{"compound": "intermetallic Mg3Y3PdCu2", "space_group": "P-62m", "system": "(10-10) surface plane, 19.2-Å-thick slab", "method": "r²SCAN", "work function [eV]": 3.1}
{"compound": "Au6Ag5In", "system": "(001) film, about 12 Å thick ({110} on the underlying tetragonal axes)", "method": "r²SCAN", "work function [eV]": 4.6}
{"compound": "intermetallic MoNi2Zn", "system": "thin film exposing the (110) face, roughly 7 angstroms thick", "method": "vdW-DF-cx", "work function [eV]": 4.6}
{"compound": "Y2NiSi2", "space_group": "C2/m", "system": "(010) surface, 8.3 Å film", "method": "vdW-DF3-opt2", "work function [eV]": 3.8}
{"compound": "tetragonal MoO2", "system": "(101) surface plane, 10.4-Å-thick slab", "method": "GGA-PBEsol", "work function [eV]": 4.1, "experiment": "MoO2 (P21/c): work function = 5.9 eV (photoemission spectroscopy)"}
{"compound": "Pb8Te", "space_group": "I4/mmm", "system": "(001) surface, 5.0 Å film", "method": "GGA-PBEsol", "remark": "doubtful", "work function [eV]": 3.6}
{"compound": "lanthanum scandium nickel silicide LaScNi2Si2", "system": "thin film exposing the (11-20) face, roughly 8 angstroms thick, using the ordered phase's crystallographic axes, outermost lanthanum atoms replaced by lutetium", "method": "HSE06", "work function [eV]": 4.4}
{"compound": "half-Heusler ZrIrAs", "system": "(110) surface plane, 4.3-Å-thick slab", "method": "GGA-PBEsol", "work function [eV]": 3.8}
{"compound": "titanium arsenide TiAs", "space_group": "P213", "system": "(001) surface plane, 5.0-Å-thick slab", "method": "HSE06", "remark": "doubtful", "work function [eV]": 4.5}
{"compound": "intermetallic SrMgPd", "space_group": "Pnma", "system": "(100) surface plane, 11.3-Å-thick slab", "method": "GGA-PBEsol", "work function [eV]": 3.8}
{"compound": "intermetallic Au3Cu", "space_group": "I4/mmm", "system": "(100) surface plane, 9.9-Å-thick slab", "method": "GGA-PBEsol", "work function [eV]": 5.0}
{"compound": "titanium molybdenum aluminum carbide TiMoAlC", "space_group": "P63mc", "system": "(11-20) surface plane, 6.0-Å-thick slab", "method": "HISS", "work function [eV]": 3.5}
{"compound": "TaNb2WC4", "space_group": "R3m", "system": "(11-20) surface, 4.7 Å film", "method": "HSEsol", "work function [eV]": 4.3}
{"compound": "intermetallic CrRu2", "space_group": "Pnma", "system": "(010) surface plane, 8.0-Å-thick slab", "method": "GGA-PBEsol", "work function [eV]": 5.0}
{"compound": "intermetallic Pt2Ag3", "space_group": "R-3m", "system": "(10-11) surface plane, 9.6-Å-thick slab", "method": "HSE12s", "work function [eV]": 4.7}
{"compound": "intermetallic VMo4", "space_group": "C2/m", "system": "(100) surface plane, 18.9-Å-thick slab", "method": "r²SCAN", "work function [eV]": 4.1}
{"compound": "hexagonal ZrO", "system": "(10-10) surface plane, 16.7-Å-thick slab", "method": "HISS", "work function [eV]": 3.7}
{"compound": "RuCrP2", "space_group": "Pmc21", "system": "(110) surface, 8.1 Å film", "method": "GGA-PBEsol", "remark": "doubtful", "work function [eV]": 5.1}
{"compound": "NbTi2Te6", "space_group": "C2/m", "system": "sheet, 2 layers", "method": "LDA", "work function [eV]": 4.9}
{"compound": "LaAg2Zn", "space_group": "R-3m", "system": "(11-20) surface, 4.6 Å film", "method": "r2SCAN+SOC", "work function [eV]": 3.6}
{"compound": "hafnium zirconium molybdenum carbide HfZr2MoC4", "space_group": "C2/m", "system": "(010) surface plane, 4.8-Å-thick slab", "method": "v2-sregTM", "work function [eV]": 3.7}
{"compound": "intermetallic NbWMo4", "space_group": "Cmm2", "system": "(010) surface plane, 8.9-Å-thick slab", "method": "GGA-PBEsol", "work function [eV]": 4.7}
{"compound": "intermetallic MgYSc2Zn4", "space_group": "R-3m", "system": "(10-10) surface plane, 4.1-Å-thick slab", "method": "r²SCAN", "work function [eV]": 3.4}
{"compound": "TaMoSe4", "space_group": "Pmma", "system": "sheet, 3 layers", "method": "rVV10", "work function [eV]": 5.6}